Simulation summary

1. amorphous multicomponent oxide with In, Ga and Zn cations in a mole ratio of 3:2:1, O atom (bonded to 1 In, 1 Ga and 1 Zn; 3.00 Å from the defect) at interstitial H (charge -1; as H on metal; nearest metals Ga at 1.6 Å, Zn at 1.8 Å, Ga at 2.9 Å, Ga at 3.2 Å and In at 3.4 Å): r2SCAN (remark: such values missed their lab check; a learned potential made the glass; usually not the lowest form at this charge) ¹⁷O quadrupole coupling C_Q (eQV_zz/h) 5.48 MHz, quadrupolar asymmetry parameter η_Q 0.81
2. pristine AlN(10-10), ordered monolayer of the carboxylic acid C9H18O2 (R-COOH → RCOO* + H*, R = octyl, H* on a surface anion): r²SCAN+rVV10 on rev-vdW-DF2 geometries (remark: this kind of calculation missed its lab check) most stable coverage by energy per molecule (among 2.59, 3.24 and 4.32) 3.24 molecules/nm²